First-principles data

According to r²SCAN on HSE06 geometries, F on O's site next to a vacancy of Ga in β-Ga2O3 (space group C2/m) (charge +1, spin 3/2, on the Ga site with 4 O at a mean 1.84 Å and the O site with 3 Ga at a mean 1.91 Å, about Cs symmetry, nucleus: O with 2 Ga at 1.87 to 1.99 Å, with the most spin, mean of 2 alike) (remark: the ground state is unsure) has a ¹⁷O nuclear quadrupole coupling e²Qq/h of -12.1 MHz and a spin density integrated over the atom's Voronoi cell of 0.840 electrons.

At the r²SCAN on r²SCAN+rVV10 geometries level, a Pca2_1 Hf0.5Zr0.5O2 (011) slab in vacuum (8 cation layers) (polar c axis, layer-by-layer Hf/Zr ordering, OH⁻ and H⁺ adsorbed on the positive and negative faces respectively, each at 2 per 37 Å²) (remark: not checked against measurements; includes the effect of the field from its faces' net charge) shows a slab energy in excess of the bulk crystal and free H2O at 0 K, divided by the total area of both surfaces of 1.058 J m⁻² and a relative energy ΔE taking the bulk m-phase (P21/c) and isolated H2O at 0 K as zero of 364.0 meV per cation.